When orthorhombic MnAl6 (+1.2% shear strain between [001] and [100]) is calculated with r²SCAN-L, the near-Fermi-level density of states (DOS, window half-width ≈ 0.4 eV) is 0.337 states/eV per atom.

We ran r²SCAN+rVV10 on rhombohedral Hf3TiSe8 (space group R-3m) (at 6 GPa) and found that its near-Fermi-level density of states (DOS, window half-width ≈ 0.4 eV) is 0.136 states/eV per atom.

We ran PBEsol on Mo4CrSi3 (space group I4/mcm) (-1% biaxial strain in the (100) plane) and found that its near-Fermi-level density of states (DOS, window half-width ≈ 0.4 eV) is 0.682 states/eV per atom, its strain energy per atom is 4.019 meV atom⁻¹ and its average in-plane stress (σxx + σyy)/2 (tensile > 0) is -4.773 GPa.

We ran r2SCAN on FeCoMn (space group Pnma) (+2% uniaxial strain along [010], other dimensions held) and found that its near-Fermi-level density of states (DOS, window half-width ≈ 0.4 eV) is 1.227 states/eV per atom, its strain energy per atom is 7.656 meV atom⁻¹ and its uniaxial stress σ (positive in tension) is 11.65 GPa.

We ran TM on NpAlGa (space group P6/mmm) (+2.4% biaxial strain in the (0001) plane) and found that its near-Fermi-level density of states (DOS, window half-width ≈ 0.4 eV) is 1.195 states/eV per atom, its spin polarization ratio near the Fermi energy is 31.06 % and its largest atomic spin magnetic moment is 3.803 μ_B.

We ran PBEsol on LaNiSb (space group P63/mmc) and found that its near-Fermi-level density of states (DOS, window half-width ≈ 0.4 eV) is 0.591 states/eV per atom.

When Ti2Ni2SiGe (space group P21/m) (at 8 GPa) is calculated with SG4 (remark: doubtful: the average over energy may be far from the value at the Fermi level itself, and can even change the other way), the near-Fermi-level density of states (DOS, window half-width ≈ 0.4 eV) is 0.512 states/eV per atom.

We ran HISS on FeCoSi (space group Pnma) (+1.2% biaxial strain in the (010) plane) and found that its near-Fermi-level density of states (DOS, window half-width ≈ 0.4 eV) is 0.289 states/eV per atom, its spin polarization ratio near the Fermi energy is -31.77 % and its largest atomic spin magnetic moment is 2.772 μ_B.

We ran PBEsol on hexagonal MoSn2 (space group P6222) and found that its near-Fermi-level density of states (DOS, window half-width ≈ 0.4 eV) is 0.489 states/eV per atom.

When monoclinic Ta2MnSe4 (space group C2/m) (spins up-up-down) is calculated with PBEsol, the near-Fermi-level density of states (DOS, window half-width ≈ 0.4 eV) is 0.416 states/eV per atom, the spin polarization ratio near the Fermi energy is 0.78 %, the largest atomic spin magnetic moment is 3.900 μ_B and the energy relative to the ferromagnetically initialized state is -47.75 meV per Mn atom.

When hexagonal NbB2 (niobium diboride) (space group P63/mmc) (on the lattice of WB2) is calculated with PBEsol, the near-Fermi-level density of states (DOS, window half-width ≈ 0.4 eV) is 0.124 states/eV per atom, the elastic stiffness constant C13 is 237.3 GPa, the elastic stiffness constant C33 is 790.3 GPa and the elastic stiffness constant C44 is 295.0 GPa.

We ran vdW-DF-C09 on BaSrIrO4 (space group Cmmm) (remark: doubtful: the cells may be in different spin or electronic states, so their differences needn't come from the stated change) and found that its near-Fermi-level density of states (DOS, window half-width ≈ 0.4 eV) is 0.474 states/eV per atom.

When monoclinic Cu4SnGeTe6 (space group Cm) (-1% uniaxial strain along [010]) is calculated with LDA, the near-Fermi-level density of states (DOS, window half-width ≈ 0.4 eV) is 0.229 states/eV per atom.

We ran LDA on cubic SrBaHfVO6 (space group F-43m) (spins ferromagnetic) and found that its near-Fermi-level density of states (DOS, window half-width ≈ 0.4 eV) is 0.347 states/eV per atom, its spin polarization ratio near the Fermi energy is 60.35 % and its largest atomic spin magnetic moment is 0.726 μ_B.

When tetragonal RuCrIr6 (space group P4/mmm) is calculated with PBEsol (remark: not the ground state), the near-Fermi-level density of states (DOS, window half-width ≈ 0.4 eV) is 0.947 states/eV per atom and the largest atomic spin magnetic moment is 1.365 μ_B.

When monoclinic Ga4Al4AsPSb6 (space group Cm) (at 1.5 GPa) is calculated with r2SCAN, the near-Fermi-level density of states (DOS, window half-width ≈ 0.4 eV) is 0.043 states/eV per atom.

We ran LAK on lacunar spinel V4GaS8 (space group F-43m) (-0.75% biaxial strain in the (001) plane) and found that its near-Fermi-level density of states (DOS, window half-width ≈ 0.4 eV) is 0.649 states/eV per atom.

We ran r2SCAN on tetragonal Nb2TaVGe4Sb4 (space group I4mm) and found that its near-Fermi-level density of states (DOS, window half-width ≈ 0.4 eV) is 0.268 states/eV per atom.

When Hf9Ni11 (space group I4/m) is calculated with r²SCAN+SOC, the near-Fermi-level density of states (DOS, window half-width ≈ 0.4 eV) is 0.602 states/eV per atom.

When orthorhombic ScPd (space group Cmmm) is calculated with SCAN, the near-Fermi-level density of states (DOS, window half-width ≈ 0.4 eV) is 0.590 states/eV per atom.

We ran PBEsol on hexagonal Y5Ge3 (space group P63/mcm) (at 1.5 GPa) and found that its near-Fermi-level density of states (DOS, window half-width ≈ 0.4 eV) is 0.638 states/eV per atom.

When tetragonal Rh2ZnAuBi8 (space group I4/mmm) is calculated with HSE03, the near-Fermi-level density of states (DOS, window half-width ≈ 0.4 eV) is 0.303 states/eV per atom.

We ran WC on VAu6Cu (space group P4/mmm) and found that its near-Fermi-level density of states (DOS, window half-width ≈ 0.4 eV) is 0.700 states/eV per atom and its largest atomic spin magnetic moment is 2.699 μ_B.

We ran PBEsol on tetragonal Zr12Cu3Ni (space group I4/mmm) and found that its near-Fermi-level density of states (DOS, window half-width ≈ 0.4 eV) is 0.902 states/eV per atom, its Voigt–Reuss–Hill shear modulus is 44.33 GPa, its Young's modulus E in the Hill approximation is 117.7 GPa, its elastic stiffness constant C11 is 180.9 GPa, its elastic stiffness constant C12 is 64.64 GPa and its elastic stiffness constant C13 is 97.25 GPa.